{"formula": "KNi2O6Sr2", "sg": "C2/c", "xc": "r2SCAN+U", "shear modulus [GPa]": 63, "Young's modulus [GPa]": 160}
{"formula": "GeSr6", "sg": "P21/m", "xc": "r2SCAN meta-GGA", "formation energy [eV/atom]": -0.3}
{"formula": "Al4Ge3SiSe4", "sg": "P3m1", "xc": "r2SCAN+rVV10", "remark": "the crystal is unstable", "energy to give off solid Se [eV per Se atom]": 1.66}
{"formula": "Li3La2V4O12", "sg": "Cmmm", "xc": "r2SCAN meta-GGA", "volume [Å³/atom]": 11}